compound & space group & functional & result \\
\hline
Na2SrMnCl6 & R3 & r2SCAN+U+rVV10 & electron effective mass in the ab plane 13 m0; electron effective mass along c 16 m0 \\
C34H31NO2 & P1 & r2SCAN+rVV10 & electron effective mass in a direction tilted 2 degrees from the a axis 3.2 m0 \\
(NH4)2(N2H6)(SO4)2 & P-1 & r2SCAN+rVV10 & electron effective mass at 21° from [101] 0.52 m0; electron effective mass at 9° from [11−1] 0.54 m0; electron effective mass at 28° from the normal to the ac plane 0.72 m0 \\
Rb3HgGe2Br9 & P-3m1 & r2SCAN+rVV10 & electron effective mass in the ab plane 0.24 m0; electron effective mass along c 0.12 m0 \\